{"formula": "amorphous Ca0.4Sr0.6O–GaN interface", "xc": "dielectric-dependent PBE0", "remark": "a learned potential made the glass", "calculated gate dielectric bandgap [eV]": 4.266}
{"formula": "amorphous Al2Hf2O7 on monolayer WSe2", "xc": "dielectric-dependent PBE0", "remark": "a learned potential made the glass; this method failed its lab check", "calculated gate dielectric bandgap [eV]": 6.642}
{"formula": "amorphous Sc0.9Al0.1O1.5–GaAs interface", "xc": "dielectric-dependent PBE0", "remark": "a learned potential made the glass; this method failed its lab check", "calculated gate dielectric bandgap [eV]": 5.960}
{"formula": "amorphous Ba0.6Si0.4O1.4 on Ge7Sn", "xc": "dielectric-dependent PBE0", "remark": "a learned potential made the glass; this method failed its lab check", "calculated gate dielectric bandgap [eV]": 6.279}
{"formula": "amorphous Al2Zr2O7–GaN interface", "xc": "dielectric-dependent PBE0", "remark": "a learned potential made the glass", "calculated gate dielectric bandgap [eV]": 6.333}
{"formula": "amorphous Al1O0.6N0.6 on 4H-SiC", "xc": "dielectric-dependent PBE0", "remark": "a learned potential made the glass", "calculated gate dielectric bandgap [eV]": 4.696}
{"formula": "amorphous Si0.7Ba0.3O1.03N0.44–ML MoSe2 interface", "xc": "dielectric-dependent PBE0", "remark": "a learned potential made the glass; this method failed its lab check", "calculated gate dielectric bandgap [eV]": 5.515}
{"formula": "amorphous Y0.6Al0.4O1.5–ML MoS2 interface", "xc": "dielectric-dependent PBE0", "remark": "a learned potential made the glass; this method failed its lab check", "calculated gate dielectric bandgap [eV]": 6.206}
{"formula": "amorphous La0.7Ga0.3O1.5–GaN interface", "xc": "dielectric-dependent PBE0", "remark": "a learned potential made the glass", "calculated gate dielectric bandgap [eV]": 5.306}
{"formula": "amorphous Zr0.7Nb0.3O1.31N0.56–GaN interface", "xc": "dielectric-dependent PBE0", "remark": "a learned potential made the glass", "calculated gate dielectric bandgap [eV]": 3.419}
{"formula": "amorphous Si0.9Sr0.1O1.9–GaN interface", "xc": "dielectric-dependent PBE0", "remark": "a learned potential made the glass", "calculated gate dielectric bandgap [eV]": 8.521}
{"formula": "amorphous Mg2Ta2O7–ML WS2 interface", "xc": "dielectric-dependent PBE0", "remark": "a learned potential made the glass; this method failed its lab check", "calculated gate dielectric bandgap [eV]": 6.292}
{"formula": "amorphous Ti0.4Hf0.6O2–ML MoSe2 interface", "xc": "dielectric-dependent PBE0", "remark": "a learned potential made the glass; this method failed its lab check", "calculated gate dielectric bandgap [eV]": 5.332}
{"formula": "amorphous Sc0.9Sr0.1O1.45–GaN interface", "xc": "dielectric-dependent PBE0", "remark": "a learned potential made the glass", "calculated gate dielectric bandgap [eV]": 5.912}
{"formula": "amorphous BN0.14O1.29–4H-SiC interface", "xc": "dielectric-dependent PBE0", "remark": "a learned potential made the glass", "calculated gate dielectric bandgap [eV]": 9.323}
{"formula": "amorphous Sr0.7Si0.3O1.3 on 4H-SiC", "xc": "dielectric-dependent PBE0", "remark": "a learned potential made the glass", "calculated gate dielectric bandgap [eV]": 5.764}
{"formula": "amorphous SiN0.52O1.22–InAlAs2 interface", "xc": "dielectric-dependent PBE0", "remark": "a learned potential made the glass; this method failed its lab check", "calculated gate dielectric bandgap [eV]": 6.575}
{"formula": "amorphous Al0.6Ta0.4O1.63N0.18–ML MoTe2 interface", "xc": "dielectric-dependent PBE0", "remark": "a learned potential made the glass; this method failed its lab check", "calculated gate dielectric bandgap [eV]": 5.428}
{"formula": "amorphous Zr0.7Al0.3O1.85–ML WS2 interface", "xc": "dielectric-dependent PBE0", "remark": "a learned potential made the glass; this method failed its lab check", "calculated gate dielectric bandgap [eV]": 6.030}
{"formula": "amorphous Si0.9La0.1O1.42N0.35–4H-SiC interface", "xc": "dielectric-dependent PBE0", "remark": "a learned potential made the glass", "calculated gate dielectric bandgap [eV]": 6.970}
{"formula": "amorphous Si0.7Nb0.3O2.15–4H-SiC interface", "xc": "dielectric-dependent PBE0", "remark": "a learned potential made the glass", "calculated gate dielectric bandgap [eV]": 7.559}
{"formula": "amorphous Si0.3Ti0.7O2–InAlAs2 interface", "xc": "dielectric-dependent PBE0", "remark": "a learned potential made the glass; this method failed its lab check", "calculated gate dielectric bandgap [eV]": 5.901}
{"formula": "amorphous Sn0.8Ga0.2O1.9–Si interface", "xc": "dielectric-dependent PBE0", "remark": "a learned potential made the glass; this method failed its lab check", "calculated gate dielectric bandgap [eV]": 3.061}
{"formula": "amorphous Zr0.6Ge0.4O2 on 3C-SiC", "xc": "dielectric-dependent PBE0", "remark": "a learned potential made the glass; this method failed its lab check", "calculated gate dielectric bandgap [eV]": 6.122}